Calculated properties

monoclinic Ra5SiI5 (space group C2/m); r2SCAN+rVV10; 3p-projected electron count per Si site in the occupied bands 4.4; band center ε_3p − E_F of occupied Si states -1.30 eV; 5p-projected electron count per I site in the occupied bands 5.7; band center ε_5p − E_F of occupied I states -5.23 eV
trigonal Rh2PtTe6 (space group P-31m); r2SCAN+rVV10; 5d-projected electron count per Pt site in the occupied bands 8.9; band center ε_5d − E_F of occupied Pt states -3.88 eV; 4d-projected electron count per Rh site in the occupied bands 8.4; band center ε_4d − E_F of occupied Rh states -2.62 eV; 5s-projected electron count per Te site in the occupied bands 1.8; band center ε_5s − E_F of occupied Te states -11.54 eV
SnAsSe4 (space group C2/m); r2SCAN+rVV10; 4p-projected electron count per Se site in the occupied bands 4.3; band center ε_4p − E_F of occupied Se states -2.44 eV
tetragonal ScSr2O3Br (space group P4/nmm); r2SCAN+rVV10; 3d-projected electron count per Sc site in the occupied bands 1.3; Sc 3d-band center vs. VBM (occupied states) -2.05 eV; 2p-projected electron count per O site in the occupied bands 5.2; O 2p-band center vs. VBM (occupied states) -1.47 eV; 4p-projected electron count per Br site in the occupied bands 5.7; Br 4p-band center vs. VBM (occupied states) -2.08 eV
C8H14Cl5InN6O3 (space group P-1); r2SCAN+rVV10; 3p-projected electron count per Cl site in the occupied bands 5.5; Cl 3p-band center vs. VBM (occupied states) -1.38 eV
monoclinic CdOH (space group C2/m); r2SCAN+rVV10; 4d-projected electron count per Cd site in the occupied bands 10; Cd 4d-band center vs. VBM (occupied states) -8.14 eV; 2p-projected electron count per O site in the occupied bands 5.2; O 2p-band center vs. VBM (occupied states) -4.81 eV; 1s-projected electron count per H site in the occupied bands 0.3; H 1s-band center vs. VBM (occupied states) -7.47 eV
orthorhombic BaVBF10 (space group Pnma); r²SCAN; 5p-projected electron count per Ba site in the occupied bands 6.0; Ba 5p-band center vs. VBM (occupied states) -8.17 eV; 3d-projected electron count per V site in the occupied bands 2.6; V 3d-band center vs. VBM (occupied states) -3.44 eV; 2p-projected electron count per B site in the occupied bands 0.8; B 2p-band center vs. VBM (occupied states) -3.98 eV
tetragonal Au4La3Sr (space group P4/mmm); r²SCAN; 5d-projected electron count per La site in the occupied bands 2.3; band center ε_5d − E_F of occupied La states -2.36 eV; 4f-projected electron count per La site in the occupied bands 0.2; band center ε_4f − E_F of occupied La states -2.13 eV; 5d-projected electron count per Au site in the occupied bands 9.6; band center ε_5d − E_F of occupied Au states -4.78 eV
monoclinic WMgO4 (space group C2/c); r2SCAN+rVV10; 5d-projected electron count per W site in the occupied bands 3.1; W 5d-band center vs. VBM (occupied states) -3.77 eV; 2p-projected electron count per O site in the occupied bands 4.9; O 2p-band center vs. VBM (occupied states) -2.10 eV
orthorhombic NiSO4 (space group Pmn2_1); r2SCAN+U; 3d-projected electron count per Ni site in the occupied bands 8.2; Ni 3d-band center vs. VBM (occupied states) -2.53 eV; 3p-projected electron count per S site in the occupied bands 1.2; S 3p-band center vs. VBM (occupied states) -6.44 eV; 2p-projected electron count per O site in the occupied bands 4.9; O 2p-band center vs. VBM (occupied states) -3.25 eV
rhombohedral Nb3Ti3Ge2 (space group R32); r²SCAN; 3d-projected electron count per Ti site in the occupied bands 2.9; band center ε_3d − E_F of occupied Ti states -1.54 eV; 4d-projected electron count per Nb site in the occupied bands 4.4; band center ε_4d − E_F of occupied Nb states -1.84 eV; 4s-projected electron count per Ge site in the occupied bands 1.3; band center ε_4s − E_F of occupied Ge states -9.34 eV
monoclinic Hf7P4 (space group C2/m); r²SCAN; 5d-projected electron count per Hf site in the occupied bands 3.2; band center ε_5d − E_F of occupied Hf states -2.38 eV; 3p-projected electron count per P site in the occupied bands 3.7; band center ε_3p − E_F of occupied P states -4.28 eV
Cs2CrI4 (space group I4/mmm); r2SCAN+U+rVV10; 5p-projected electron count per Cs site in the occupied bands 6.0; band center ε_5p − E_F of occupied Cs states -8.85 eV; 3d-projected electron count per Cr site in the occupied bands 4.7; band center ε_3d − E_F of occupied Cr states -2.45 eV; 5p-projected electron count per I site in the occupied bands 5.6; band center ε_5p − E_F of occupied I states -2.76 eV
hexagonal AlGaZn2Zr2 (space group P-6m2); r²SCAN; 4d-projected electron count per Zr site in the occupied bands 3.4; band center ε_4d − E_F of occupied Zr states -2.01 eV; 3d-projected electron count per Zn site in the occupied bands 9.9; band center ε_3d − E_F of occupied Zn states -7.61 eV; 4s-projected electron count per Ga site in the occupied bands 1.3; band center ε_4s − E_F of occupied Ga states -7.14 eV
Pt3SnBi5 (space group P2/m); r2SCAN+rVV10; 6s-projected electron count per Bi site in the occupied bands 1.8; band center ε_6s − E_F of occupied Bi states -11.15 eV; 6p-projected electron count per Bi site in the occupied bands 3.1; band center ε_6p − E_F of occupied Bi states -3.19 eV
tetragonal CeSiO4 (space group I4_1/amd); r²SCAN; 2p-projected electron count per O site in the occupied bands 4.9; O 2p-band center vs. VBM (occupied states) -2.13 eV